- gaseous CoCp(CO)(SMe2)⁺, doublet, cation of: carbonyl(cyclopentadienyl)(dimethyl sulfide)cobalt: ωB97X-D3(BJ) Hirshfeld charge on the Co atom 0.13 e, Hirshfeld charge on the cyclopentadienyl ligand 0.30 e, Hirshfeld charge on the carbonyl ligand 0.14 e, Hirshfeld charge on the dimethyl sulfide ligand 0.43 e, Hirshfeld spin population on the Co atom 0.97, Hirshfeld spin population on the cyclopentadienyl ligand 0.01
- gaseous Co(CO)(NO)(thf), name: carbonyl(nitrosyl)(tetrahydrofuran)cobalt: ωB97X-D3(BJ) Hirshfeld charge on the Co atom 0.08 e, Hirshfeld charge on the carbonyl ligand -0.07 e, Hirshfeld charge on the nitrosyl ligand -0.27 e, Hirshfeld charge on the tetrahydrofuran ligand 0.27 e
- gaseous Co(C2Me2)(CO)2(NO)⁺, doublet, cation of: (2-butyne)dicarbonyl(nitrosyl)cobalt: ωB97X-D3(BJ) Hirshfeld charge on the Co atom 0.17 e, Hirshfeld charge on the 2-butyne ligand 0.33 e, least positive Hirshfeld charge on one carbonyl ligand 0.17 e, most positive Hirshfeld charge on one carbonyl ligand 0.19 e, Hirshfeld charge on the nitrosyl ligand 0.14 e, Hirshfeld spin population on the Co atom 1.75